Simulation summary

With HSE06, we obtain for the strontium silver rhodium fluoride SrAg2RhF8 [P2/m] a density of states within about 0.4 eV of the Fermi energy of 0.149 states/eV per atom, a spin polarization P close to the Fermi level of -92.64 % and a maximum site-projected spin moment of 0.263 μB.
With HSE06, we obtain for aluminum incorporated on the cobalt sublattice in Ni3CoGe2Si2 [Amm2] (sublattice concentration 1/4) a density of states within about 0.4 eV of the Fermi energy of 0.237 states/eV per atom.
With WC, we obtain for Y5LaSb3As3 [Cm] a density of states within about 0.4 eV of the Fermi energy of 0.164 states/eV per atom.
With LDA, we obtain for phosphorus incorporated on the silicon sublattice (site 7 of 10) in tin silicide Sn2Si5 [P1] (sublattice concentration 1/20) a density of states within about 0.4 eV of the Fermi energy of 0.208 states/eV per atom.
With LDA, we obtain for NbHfSeSTe2 [P1] (remark: doubtful: the average over energy may be far from the value at the Fermi level itself, and can even change the other way) a density of states within about 0.4 eV of the Fermi energy of 0.498 states/eV per atom.
Calculations on the neutral silver self-interstitial in Au2Ag intermetallic [I41/amd] (24-atom simulation cell) with AM05 yield a density of states within about 0.4 eV of the Fermi energy of 0.285 states/eV per atom.
With mBEEF, we obtain for Ag3Pd5 [Imm2] a density of states within about 0.4 eV of the Fermi energy of 0.835 states/eV per atom.
With HSEsol, we obtain for a neutral copper monovacancy in MgCu2Zn4 intermetallic [I4/mmm] (28-atom simulation cell) a density of states within about 0.4 eV of the Fermi energy of 0.260 states/eV per atom.
Calculations on a neutral rhodium antisite on the yttrium site in YSc2Rh3 intermetallic [P4/mmm] (24-atom simulation cell) with r2SCAN+SOC yield a density of states within about 0.4 eV of the Fermi energy of 0.537 states/eV per atom.
With r2SCAN+rVV10+SOC, we obtain for the titanium cobalt silicide TiCoSi [P31m] a density of states within about 0.4 eV of the Fermi energy of 0.621 states/eV per atom.
With BEEF-vdW, we obtain for Cu4In5Sn3 intermetallic [I-42m] a density of states within about 0.4 eV of the Fermi energy of 0.349 states/eV per atom.
With GFN1-xTB (tight binding), we obtain for the tin titanium niobium sulfide SnTiNb2S8 [C2] a density of states within about 0.4 eV of the Fermi energy of 1.050 states/eV per atom.
Calculations on neutral hydrogen in an interstitial position in Y3Al2 intermetallic [P4/mbm] (30-atom simulation cell) with r2SCAN yield a density of states within about 0.4 eV of the Fermi energy of 0.986 states/eV per atom.
With HSEsol, we obtain for the uranium molybdenum tungsten nitride U2MoWN8 [I4/mmm] a density of states within about 0.4 eV of the Fermi energy of 0.234 states/eV per atom.
With r2SCAN, we obtain for Ba2ZrFeO6 [Fm-3m] a density of states within about 0.4 eV of the Fermi energy of 0.176 states/eV per atom, a spin polarization P close to the Fermi level of 82.23 % and a maximum site-projected spin moment of 3.417 μB.
Calculations on lithium incorporated on the copper sublattice in CoCuAl2 intermetallic [Fm-3m] (sublattice concentration 1/8) with rev-vdW-DF2 yield a density of states within about 0.4 eV of the Fermi energy of 0.510 states/eV per atom.